Computed values

Formula, Method, Remark, Result
film of Ni(001) on fluorite-type BaF2(111), r2SCAN+rVV10 with HSE06 band edges, -, electron barrier 3.38 eV
NiAl(110) on GeO2(0001) (quartz structure), r2SCAN+rVV10 with HSE06 band edges, -, electron barrier 0.50 eV
Nb3Au2 on AlGaSb2(001), r2SCAN with HSE06 band edges, this method failed its lab check, electron barrier 0.48 eV; hole barrier 0.37 eV
HfB2(11-20) [P6/mmm] on top of CaZnF4(001) [I4_1/a], r2SCAN+rVV10 with HSE06 band edges, this method failed a lab check: a barrier's change between two metals on one substrate, electron barrier 1.55 eV; hole barrier 6.27 eV